[r²SCAN] diamond cubic silicon [Fd-3m], substitutional O impurity, net spin 0 μB at charge 0 and 1 μB at charge -1 (remark: it has rearranged away from the named sites; such barriers missed their lab check, and real ones can be far lower): electron capture barrier from Marcus theory (initial charge state 0) = 0.00 eV, Marcus-theory energy barrier to hole capture, initial charge -1 = 0.60 eV